First-principles data

Ir1 O4 Ru1 (I41md) by HSE06 -> calculated minimum direct band gap 1.03 eV